Crystal; Space group; Case; Functional; Result
cadmium dichloride; -; 2D sheet; LDA; computed Eg 3.9 eV
Ti2CuAl3; #194; shear strain of +3.6% between the [11-20] and [0001] directions; r2SCAN; "mean density of states in a window of roughly ±0.4 eV centred on EF 0.530 states/eV per atom; electron spin polarization in an energy window around EF -31.93 %; largest on-site spin moment 0.731 μ_B"
WMn2Ni; #123; -; MACE-MPA-0 (machine-learned potential); "G_VRH 95.39 GPa; modulus of elasticity (Hill average) 246.2 GPa; elastic constant C11 277.6 GPa; elastic constant C12 146.1 GPa; elastic constant C13 163.2 GPa; elastic constant C33 262.6 GPa"
SrNiP6; #12; -; PBEsol; heat of formation -0.4 eV atom⁻¹
cadmium diiodide; -; 2D sheet; r2SCAN; ionisation energy 6.7 eV
Eu2Zn2SiGe; P-6m2; -; PBEsol; heat of formation -0.6 eV atom⁻¹
Ti2PtSiGe; #65; -; PET-OMat-S (machine-learned potential); total energy with respect to the Pmc21-ordered phase 5.090 meV/atom
KAgF2; #51; -; SevenNet-0 (machine-learned potential); "G_VRH 11.32 GPa; modulus of elasticity (Hill average) 30.98 GPa; Poisson's ratio (Hill) 0.368; vL (polycrystal) 3.532 km/s; polycrystalline transverse sound velocity 1.613 km/s; θD from the mean sound velocity 207.9 K"
C10H8N2; #14; under uniaxial strain of +3% in the [001] direction, other dimensions fixed; HSE06+D3; computed smallest valence-to-conduction band gap at the same k-point 4.233 eV
Mo3InO9; #183; uniaxially strained by +2.4% along [0001]; PBEsol+SOC; "mean density of states in a window of roughly ±0.4 eV centred on EF 0.307 states/eV per atom; largest on-site spin moment 0.238 μ_B; maximum magnitude of the site-projected orbital moment 0.034 μ_B"
Mg2Ti2Ir2InAl; #115; (001) plane strained biaxially by +0.5%; G0W0+BSE; median of the energy distribution of optical transitions 2.645 eV
BaCF; C2/m; -; mBJ; electron effective mass 1.15 m_0